DFT results

Task: estimate the HISS result for a native gallium interstitial in beta-Ga2O3 (total magnetic moment 0 μB for q = +3 and 1 μB for q = +2) (remark: one charge is never the lowest (negative U); this method missed its lab check).
Answer: (+3/+2) level relative to the valence band maximum 4.42 eV and (+3/+2) level's depth below the conduction band minimum 0.97 eV

Q: What does RPBE//rev-vdW-DF2 give for dissociation of adsorbed CH3NH into CH3N* and H* on Al-terminated θ-CuAl2(001)?
A: The intrinsic activation energy of the surface step, from the adsorbed reactant is 1.22 eV.

Q: What does PBEsol + Landauer transport give for the extrinsic stacking fault on (1 1 1) with displacement vector 1/6[1 1 -2] on each of two planes in fcc Au (remark: the same calculation in r2SCAN missed its lab check)?
A: The area-normalized resistance is 0.0471 fΩ m², the average reflection probability R is 3.80 % and the Landauer conductance divided by cross-sectional area is 0.8076 ×10¹⁵ S/m².

Q: What does ωB97M-V//ωB97X-D3(BJ) give for the gas-phase dissociation Nb(NEt2)3⁻ → Nb(NEt2)2 + NEt2⁻ (remark: not checked against measurements)?
A: The D(0 K) is 2.96 eV.